1. BaAuP (space group I-4m2): LDA density of states within about 0.2 eV of the Fermi level 0.155 states/eV per atom
2. orthorhombic CPbV₃ (space group Cmcm, no. 63), at 8 GPa: OFR2 density of states within about 0.2 eV of the Fermi level 0.630 states/eV per atom
3. hexagonal Ag₂Ni₇ (space group P-62m, no. 189): PBEsol+SOC density of states within about 0.2 eV of the Fermi level 1.794 states/eV per atom, largest spin moment on one atom 0.726 μB, largest orbital moment on one atom, in size 0.071 μB
4. rhombohedral silver oxide (space group R-3m, no. 166), (0001)-plane biaxial strain: +3.6%, cell clamped out of plane: GGA-PBEsol density of states within about 0.2 eV of the Fermi level 0.718 states/eV per atom, energy relative to the unstrained cell 21.46 meV/atom, mean in-plane stress, positive in tension 6.661 GPa
5. PdS2 (space group Pnnm), +1.2% biaxial strain in the (100) plane: revTPSS density of states within about 0.2 eV of the Fermi level 0.559 states/eV per atom
6. rhombohedral Al₄Pt₂Ti (space group R-3m, no. 166), (11-20) biaxial strain, ε = -1.5%: GGA-PBEsol density of states within about 0.2 eV of the Fermi level 0.586 states/eV per atom, spin polarisation near the Fermi level 51.48 %, largest spin moment on one atom 0.458 μB, energy relative to the unstrained cell 6.141 meV/atom, mean in-plane stress, positive in tension -4.235 GPa
7. Ba2ZnAl (space group Imm2): HSE (remark: doubtful: the k-mesh, or the interpolation on it, may be too coarse) density of states within about 0.2 eV of the Fermi level 0.492 states/eV per atom, mean Fermi velocity 4.448 10⁵ m/s
8. face-centered cubic ruthenium: HSE density of states within about 0.2 eV of the Fermi level 0.802 states/eV per atom, mean Fermi velocity 9.142 10⁵ m/s
9. tetragonal NiP₃Rh₄Sr₂ (space group P-4m2, no. 115): GGA-PBEsol density of states within about 0.2 eV of the Fermi level 0.748 states/eV per atom, spin polarisation near the Fermi level 0.07 %, largest spin moment on one atom 0.148 μB
10. tetragonal AlFeGe (space group I4mm, no. 107): HSE density of states within about 0.2 eV of the Fermi level 0.139 states/eV per atom, spin polarisation near the Fermi level 94.79 %, shear modulus (Hill average) 86.40 GPa, Young's modulus (Hill average) 215.0 GPa, largest spin moment on one atom 1.579 μB, energy relative to the P4/nmm structure -43.33 meV/atom
11. AlB2-type niobium diboride, sheared by +6.75% between the [1-100] and [11-20] axes: optB88-vdW density of states within about 0.2 eV of the Fermi level 0.364 states/eV per atom, mean Fermi velocity 7.701 10⁵ m/s, energy relative to the unstrained cell 30.43 meV/atom, shear stress 15.14 GPa
12. tetragonal As₂Co₅Y₂ (space group P4/mmm, no. 123), constrained to the Y₂Co₅P₂ lattice: GGA-PBEsol density of states within about 0.2 eV of the Fermi level 0.719 states/eV per atom, spin polarisation near the Fermi level -19.20 %, largest spin moment on one atom 0.441 μB, magnetocrystalline anisotropy (positive for an easy axis) -0.021 meV/atom, magnetocrystalline anisotropy per volume (positive for an easy axis) -0.244 MJ/m³, orbital moment of the most magnetic element 0.009 μB
13. orthorhombic Hg₂Pb₃S₃Se₂ (space group Imm2, no. 44): GGA-PBEsol density of states within about 0.2 eV of the Fermi level 0.157 states/eV per atom
14. V3Mo2Cr4 (space group P-3m1), at 10 GPa: BEEF-vdW density of states within about 0.2 eV of the Fermi level 0.576 states/eV per atom
15. trigonal AsBiHg₃Na₂Rb (space group P3m1, no. 156): GGA-PBEsol density of states within about 0.2 eV of the Fermi level 0.337 states/eV per atom
16. rhombohedral Co₃GeRuSi₃ (space group R3, no. 146): LDA density of states within about 0.2 eV of the Fermi level 0.716 states/eV per atom, spin polarisation near the Fermi level -18.08 %, largest spin moment on one atom 0.176 μB
17. cubic Ni₇Ta (space group Fm-3m, no. 225), +1.5% [110] uniaxial strain: r²SCAN density of states within about 0.2 eV of the Fermi level 0.855 states/eV per atom
18. orthorhombic Fe₅NiPdPt (space group Amm2, no. 38), (001) biaxial strain, ε = +0.5%: r²SCAN density of states within about 0.2 eV of the Fermi level 0.665 states/eV per atom, spin polarisation near the Fermi level -60.87 %, largest spin moment on one atom 3.002 μB
19. B2 RuTi (space group Pm-3m, no. 221): v2-sregTM density of states within about 0.2 eV of the Fermi level 0.244 states/eV per atom, mean Fermi velocity 7.173 10⁵ m/s
20. cubic PuRh₃ (space group Pm-3m, no. 221), (110) biaxial strain, ε = +3%: MS-B86bl density of states within about 0.2 eV of the Fermi level 4.420 states/eV per atom, mean Fermi velocity 0.946 10⁵ m/s, energy relative to the unstrained cell 30.15 meV/atom, mean in-plane stress, positive in tension 10.10 GPa
21. monoclinic N₂Ra (space group C2/c, no. 15), (010) biaxial strain, ε = -0.75%: r²SCAN density of states within about 0.2 eV of the Fermi level 0.581 states/eV per atom, energy relative to the unstrained cell 0.728 meV/atom, mean in-plane stress, positive in tension -0.581 GPa
22. tetragonal In₂Pd₅Sc (space group I4/mmm, no. 139): LDA density of states within about 0.2 eV of the Fermi level 0.328 states/eV per atom
23. hexagonal GaHf₄InN₂ (space group P-6m2, no. 187): r²SCAN density of states within about 0.2 eV of the Fermi level 0.288 states/eV per atom
24. NiAl2 (space group C2/m), +0.75% biaxial strain in the (100) plane: LDA density of states within about 0.2 eV of the Fermi level 0.400 states/eV per atom, energy relative to the unstrained cell 1.042 meV/atom, mean in-plane stress, positive in tension 1.736 GPa